Simulation summary

Within r2SCAN ΔSCF on r2SCAN+rVV10 geometries, a surface As atom (bonded to Ga, and to N of the adsorbate; 0.1 Å above the adsorbate-free surface's top heavy atom) beside reacted NF3 (split into FN (on As and Ga) and 2 × F (on Ga)) on bare GaAs (110) substrate (at a coverage of 0.74/nm²) (remark: its lab check passed, but had no case like this; other products may be lower) is found to have an initial-state contribution to the As 3d5/2 core-level shift relative to the substrate peak of 1.01 eV.